Simulation summary

SrMg9Cu3 (C2/m, No. 12) by r²SCAN → ρλ along the worst axis 16.1 ×10⁻¹⁶ Ω m²
LaMg2Ga4 (Immm, No. 71) by r²SCAN → ρλ along the worst axis 44.5 ×10⁻¹⁶ Ω m²
Ra6EuCl2F12 (P-6, No. 174) by r²SCAN → ΔE_f -3.91 eV/atom
Rb2CuCl7 (I4/mmm, No. 139) by r²SCAN+rVV10 → Rb 4p orbital occupancy per atom 6.0, normalized first moment of the occupied Rb 4p projected density of states about the VBM -8.95 eV, Cu 3d orbital occupancy per atom 9.3, normalized first moment of the occupied Cu 3d projected density of states about the VBM -2.62 eV, Cl 3p orbital occupancy per atom 5.4, normalized first moment of the occupied Cl 3p projected density of states about the VBM -1.76 eV
Tl4As (P4/nbm, No. 125) by r²SCAN+rVV10 → small-sphere absorption in water over the 400–700 nm range 13 μm²/μm³, small-sphere absorption in water over the 700–1350 nm range 4.6 μm²/μm³
SrNi9P5 (P63/mmc) by r²SCAN → small-sphere absorption in water over the 400–700 nm range 18 μm²/μm³, small-sphere absorption in water over the 700–1350 nm range 5.9 μm²/μm³
Pd6Si (Cmcm, No. 63) by r²SCAN → reflectance at 450 nm 55 %, reflectance at 550 nm 57 %, reflectance at 633 nm 63 %, reflectance at 650 nm 63 %
Pd6Au2BP (R-3, No. 148) by r²SCAN → Pd 4d orbital occupancy per atom 9.2, occupied Pd 4d band centre relative to E_F -2.99 eV, Au 5d orbital occupancy per atom 9.7, occupied Au 5d band centre relative to E_F -4.11 eV, B 2p orbital occupancy per atom 2.3, occupied B 2p band centre relative to E_F -4.79 eV
Y3Ru2Rh (Cmmm, No. 65) by r²SCAN → interband contribution to ε_2 at 3 eV 9.8, interband contribution to ε_2 at 5 eV 9.8
Y3Ir2Al9 (Immm, No. 71) by r²SCAN → small-sphere absorption in water over the 400–700 nm range 14 μm²/μm³, small-sphere absorption in water over the 700–1350 nm range 3.6 μm²/μm³
Ni6In2N (P4/mmm) by r²SCAN → plasma frequency 2.89 eV, root-mean-square Fermi velocity 2.40 ×10⁵ m/s, λ × ρ_0 16.2 ×10⁻¹⁶ Ω m², minimum unscreened plasma frequency 2.25 eV, ω_p,max 3.16 eV, ρλ product along the best axis 13.5 ×10⁻¹⁶ Ω m²
V2FeRu (P4/mmm) by r²SCAN → nearest-neighbour bond length d(V–Fe) 2.52 angstrom, nearest-neighbour bond length d(V–Ru) 2.59 angstrom